Computed values

Compound  System  Method  Result
Al at the symmetric (11-21)[1-100] tilt GB in Ru (hcp)  occupying Ru lattice sites, 1.19 solutes per nm²  DFT-r2SCAN  minimum Al-Ru internuclear distance 2.53 Å; Bader charge of the Al solute 2.03 e; grain boundary expansion relative to the clean boundary, measured along the boundary normal -0.01 Å
Σ3 (111) symmetric tilt grain boundary about the [1-10] axis in CsCl-type RuAl, with Al substituting for Ru  areal solute density 3.24 atoms/nm²  DFT-r2SCAN  minimum Al-Ru internuclear distance 2.40 Å; min. Al-Al interatomic distance, d_min 2.62 Å; Bader charge of the Al solute 1.65 e; grain boundary expansion relative to the clean boundary, measured along the boundary normal 0.08 Å